* trigonal AlAsGa2Sb2 in P3m1: DFT (PBEsol) elastic stiffness c33 114.5 GPa, elastic stiffness c44 28.40 GPa, Poisson's ratio (Hill) 0.262, theoretical Vickers hardness (Hv, empirical model) 4.790 GPa, longitudinal sound velocity vl (polycrystalline) 4.434 km/s, vt (polycrystal) 2.518 km/s